| crystal | symmetry | theory | modulus of rigidity [GPa] | Young's modulus [GPa] |
|---|---|---|---|---|
| AlGe2MgMn2 | P4/nmm, No. 129 | DFT-r2SCAN | 52 | 125 |
| monoclinic MoO2 | - | DFT-r2SCAN | 133 | 345 |